Computed values

Crystal; Case; Method; Lowest Wiberg bond order from Ge to the ligand's phenolic O; Highest Wiberg bond order from Ge to the ligand's phenolic O; WBI of the Ge–O(hydroxide) bond
aqueous [Ge(C6H4O2)2(OH)2]²⁻; "octahedral, singlet, ligand bound by 4 phenolic O; ligand, in any protonation state: catecholate"; ωB97M-V/SMD//B3LYP-D4 with no outer waters; 0.48; 0.50; 0.61